Calculated properties

LAK on r²SCAN geometries gives an O atom (bonded to 2 In, 1 Ga and 1 Zn; to 1 In, 1 Ga and 1 Zn without the defect; 3.95 Å from the defect) at interstitial H (charge +1; as a hydroxyl; nearest metals Zn at 2.4 Å, Zn at 2.6 Å, In at 2.7 Å, Ga at 3.0 Å and In at 3.0 Å) in amorphous InGaZnO4 (cooled at 270 K/ps) (remark: such values missed their lab check; a learned potential made the glass; includes a lasting rearrangement of the glass) an oxygen-17 quadrupolar coupling C_Q of 3.58 MHz.